First-principles data

Calculations on Ni7Ru (Im-3m, no. 229) with GGA-PBEsol yield a formation energy from the elements of 0.19 eV per atom.
Calculations on Hf4ZrN5 (R-3m) with PW91 (remark: doubtful: it includes the strain energy of another functional's geometry) yield a formation energy from the elements of -1.96 eV per atom.